Simulation summary

Task: estimate the ωB97M-V/SMD//B3LYP-D4 with no outer waters result for [Ni(C4H4NO2)(H2O)5]⁺(aq) (octahedral, triplet, ligand bound by 1 amide N; ligand, in any protonation state: succinimidate).
Answer: Wiberg bond order from Ni to the ligand's amide N 0.24, smallest Wiberg bond order among the Ni–OH2 bonds 0.14 and largest Wiberg index between nickel and any aqua ligand 0.17